Task: estimate the PET-OMAD-S (machine-learned potential) result for InZnZr₄ [No. 12].
Answer: volume 20.7 Å³ per atom

Task: estimate the revTPSS result for a neutral vacant Si site (VSi) (next to 5 Si, 4 Ti and 1 W) in WTi₃Si₈ [No. 21] (24-atom simulation cell, with respect to the elemental phases) (remark: doubtful: it includes the strain energy of another functional's geometry).
Answer: formation energy 2.55 eV

Q: What does PBEsol give for a (100)-cut slab of Sn₂InNi₂ (thickness ≈ 9 Å, indexed as {100} in the underlying tetragonal cell)?
A: The work function is 4.44 eV.

Q: What does RPA@r²SCAN give for Hf3TiN4Se2 [Cm]?
A: The formation energy is -1.63 eV per atom.

Task: estimate the N12 result for GaAlTi₃ [No. 8].
Answer: magnetic moment 0.02 μB per atom

Q: What does PBEsol give for a neutral vacant I site (VI) in Mo₃Se₃I [No. 148] (supercell of 28 atoms)?
A: The density of states within about 0.4 eV of the Fermi level is 0.588 states/eV per atom.

Q: What does LDA give for substitutional Cu on the Ni site (CuNi) (next to 12 Al) in Al₈Ni₃ [No. 12] (substitution level 1/9)?
A: The density of states within about 0.4 eV of the Fermi level is 0.459 states/eV per atom.

Task: estimate the r2SCAN result for Zn₃MgCd₂O₆ [No. 8].
Answer: electron effective mass 0.19 electron masses

Q: What does HSE06 give for substitutional Ag on the Pt site (AgPt) (10-fold site) in Al₂Pt₈Si [No. 2] (substitution level 1/24)?
A: The density of states within about 0.4 eV of the Fermi level is 0.295 states/eV per atom.

Q: What does mTASK give for the (100) face of ordered Mg₀.₂Cd₀.₈O [No. 82] (t_film = 3.9 Å)?
A: The calculated smallest direct gap is 1.949 eV.

Task: estimate the PBEsol result for substitutional Nb on the Mo site (NbMo) in Mo₂Si [No. 140] (substitution level 1/16).
Answer: substitution energy -0.39 eV

Task: estimate the r2SCAN result for substitutional Co on the Pt site (CoPt) in Pt₃Sc₃Mg₂ [No. 193] (substitution level 1/12).
Answer: substitution energy 2.87 eV

Task: estimate the r2SCAN result for the (11-20) face of PbMgSSe [No. 187] (t_film = 3.9 Å).
Answer: mean distance to the nearest neighbour 2.619 Å, distance between the film's outermost nuclei 2.158 Å and shortest distance between two atoms 2.509 Å

Task: estimate the AM05 result for substitutional Cd on the In site (CdIn) (site 1 of 3) in ordered In₀.₈₇₅Ga₀.₁₂₅P [No. 42] (substitution level 1/14).
Answer: calculated widest gap near the Fermi level 0.622 eV and calculated gap between filled and empty levels 0.000 eV

Task: estimate the MGGAC result for the (100) face of Fe₂YBSi [No. 107] (t_film = 7.4 Å).
Answer: work function 3.91 eV

Q: What does HSE06 give for lithium tungstate (Li₂WO₄) [No. 148]?
A: The calculated band gap is 6.77 eV.
Experiment gives it an optical gap of 3.5 eV (indirect allowed Tauc fit, UV-Vis Kubelka-Munk Tauc plot).

Q: What does PBEsol+D3 give for neutral interstitial H (Hᵢ) in ordered Mg₀.₇₅Cd₀.₁₂₅Zn₀.₁₂₅O [No. 65] (32-atom simulation cell, with respect to the elemental phases) (remark: doubtful: it includes the strain energy of another functional's geometry)?
A: The formation energy is 2.28 eV.

Task: estimate the rVV10 result for InNi₄Ca₂Si₃ [No. 115].
Answer: density of states within about 0.4 eV of the Fermi level 0.596 states/eV per atom

Q: What does HSE06 give for Zn₂HgS₃ [No. 36]?
A: The calculated smallest direct gap is 1.834 eV.

Q: What does r2SCAN give for ordered Sn₀.₅Si₁.₅GeC [No. 42]?
A: The lattice constant c is 10.61 Å, the density is 4.705 g/cm³, the mean distance to the nearest neighbour is 2.082 Å and the mean distance from Sn to its 4 nearest neighbours is 2.557 Å.

Task: estimate the optB88-vdW result for substitutional Bi on the Sn site (BiSn) (4-fold site) in Sn₃Rh₄Ca₂Sb [No. 21] (substitution level 1/9).
Answer: density of states within about 0.4 eV of the Fermi level 0.551 states/eV per atom

Task: estimate the PBEsol result for the (10-10) face of Cu₄Ag₅ [No. 157] (t_film = 8.3 Å).
Answer: calculated band gap 0.00 eV

Task: estimate the PBEsol result for EuI2 [Pbca].
Answer: largest spin moment on one atom 6.942 μB

Task: estimate the r2SCAN result for a neutral vacant Pd site (VPd) (site 1 of 4) in In₂CuPd₉ [No. 123] (24-atom simulation cell, with respect to the elemental phases).
Answer: formation energy 1.11 eV

Task: estimate the PBEsol result for the (100) face of GaCd₂AgS₄ [No. 121] (t_film = 8.6 Å).
Answer: electron affinity 4.81 eV

Task: estimate the v2-sregTM result for the (0001) face of Mo₅Ta₂ [No. 166] (t_film = 6.4 Å).
Answer: work function 4.05 eV

Task: estimate the r2SCAN result for H substituting for O in Bi4Si3O12 [I-43d] (1 in 24).
Answer: net spin moment of the cell 1 μB and largest spin moment on one atom 0.185 μB

Q: What does SevenNet-l3i5 (machine-learned potential) give for a neutral Pd-on-Ni antisite (11-fold site) in Zr3PdNi3As4 [Pm] (33-atom cell, from the pure elements)?
A: The formation energy is -0.11 eV.

Task: estimate the PBEsol result for Ni6TiSi4 [P-6m2].
Answer: volume 11.7 Å³ per atom

Q: What does r2SCAN give for substitutional Ge on the Si site (GeSi) in Al₆CoSi₂ [No. 189] (x_Ge = 8.33%)?
A: The density of states within about 0.4 eV of the Fermi level is 0.240 states/eV per atom.

Task: estimate the PBEsol result for a neutral native N interstitial (Nᵢ) in Ga₂CaSiN₄ [No. 121] (supercell of 32 atoms).
Answer: net spin moment of the cell 1 μB and largest spin moment on one atom 0.286 μB

Task: estimate the r²SCAN+SOC result for the (110) surface of MgHf2Ir3 [P4/mmm] (8.9 Å film) (remark: doubtful).
Answer: density of states within about 0.2 eV of the Fermi level 0.492 states/eV per atom